DFT results

We ran MACE-MPA-0 (machine-learned potential) on MoSnS₄ (P-4m2, No. 115) (remark: doubtful) and found that its formation energy is -0.18 eV/atom. When Cr₆SiAs (Pm-3, No. 200) is calculated with WC (remark: doubtful: it includes the strain energy of another functional's geometry), the formation energy is -0.21 eV/atom. We ran PW91 on Ag9InGaBi (P3m1) (remark: doubtful: it includes the strain energy of another functional's geometry) and found that its formation energy is 0.03 eV/atom. When AuCuSn₂ (P3m1, No. 156) is calculated with r2SCAN+D3(BJ) (remark: doubtful: it includes the strain energy of another functional's geometry), the formation energy is -0.08 eV/atom. When ZnFeO2 (P4/mmm) is calculated with LDA, the formation energy is -1.21 eV/atom. We ran PBEsol on Y2NClI2 (P-4m2) and found that its formation energy is -1.18 eV/atom. When Hf₂ZrNb₃N₆ (P3m1, No. 156) is calculated with SCAN (remark: doubtful: it includes the strain energy of another functional's geometry), the formation energy is -1.56 eV/atom. When V₃AgZn₈ (P4/mmm, No. 123) is calculated with LDA (remark: doubtful: it includes the strain energy of another functional's geometry), the formation energy is 0.05 eV/atom. We ran rev-vdW-DF2 on GeSnS₂ (Pma2, No. 28) and found that its formation energy is -0.45 eV/atom. When Ga₃AlN₂P₂ (Cm, No. 8) is calculated with WC, the formation energy is -0.39 eV/atom. When cadmium(II) fluoride (P4₂/mnm, No. 136) is calculated with LDA (remark: doubtful: it includes the strain energy of another functional's geometry), the formation energy is -2.32 eV/atom. Measurements on CdF2 (C1 (fluorite), Fm-3m) find a formation enthalpy of -700.4 kJ/mol (298.15 K). When BiGe₂InTe₅ (P3m1, No. 156) is calculated with LDA, the formation energy is -0.16 eV/atom. When WNbGe₂Si₂ (Amm2, No. 38) is calculated with LDA, the formation energy is -0.33 eV/atom. When Ge11C (Cm) is calculated with PET-OMAD-S (machine-learned potential), the formation energy is 0.19 eV/atom. We ran LDA on SnTiSSe₃ (P3m1, No. 156) (remark: doubtful: it includes the strain energy of another functional's geometry) and found that its formation energy is -0.81 eV/atom. We ran PBE on TaNb₅N₆ (C2/m, No. 12) and found that its formation energy is -1.08 eV/atom. When InAlSe₃ (Cm, No. 8) is calculated with PET-OMAD-S (machine-learned potential) (remark: doubtful: it includes the strain energy of another functional's geometry), the formation energy is -0.61 eV/atom. When Co₂RhPt (P3m1, No. 156) is calculated with PBEsol, the formation energy is 0.07 eV/atom. We ran PET-OMat-S (machine-learned potential) on Tl4Au6S5 (P31m) and found that its formation energy is -0.26 eV/atom. When NbZr3O8 (Pmm2) is calculated with PBE, the formation energy is -3.10 eV/atom. When Lu₂GaAlO₆ (C2/m, No. 12) is calculated with LAK (remark: doubtful: it includes the strain energy of another functional's geometry), the formation energy is -3.25 eV/atom. We ran PBEsol on Ba₃HfTi₂O₉ (P4mm, No. 99) (remark: doubtful: it includes the strain energy of another functional's geometry) and found that its formation energy is -3.32 eV/atom. When ZnSiSb2 (P4/mmm) is calculated with r2SCAN (remark: doubtful: it includes the strain energy of another functional's geometry), the formation energy is 0.53 eV/atom. We ran PBEsol on Na2ClBr (R-3m) and found that its formation energy is -1.75 eV/atom. We ran r2SCAN+rVV10 on As₂TaNb₃Ge₄Sb₂ (I4mm, No. 107) (remark: doubtful: it includes the strain energy of another functional's geometry) and found that its formation energy is -0.39 eV/atom. We ran optB88-vdW on NbWS₄ (P-6m2, No. 187) and found that its formation energy is -1.18 eV/atom. When WSi₂C₃ (P3m1, No. 156) is calculated with TPSS, the formation energy is 0.07 eV/atom. We ran PBE+D3(BJ) on BaBiS₂F (P4/nmm, No. 129) and found that its formation energy is -1.89 eV/atom. We ran PBEsol on lead indium niobate (P4/mmm, No. 123) and found that its formation energy is -1.79 eV/atom. When Si₃CO₈ (C2, No. 5) is calculated with LDA (remark: doubtful: it includes the strain energy of another functional's geometry), the formation energy is -2.63 eV/atom. When Mg₄As₂Se (P-6m2, No. 187) is calculated with PBEsol, the formation energy is -0.58 eV/atom. We ran r2SCAN on Pb₂ZrNbO₆ (Pmm2, No. 25) (remark: doubtful: it includes the strain energy of another functional's geometry) and found that its formation energy is -2.47 eV/atom.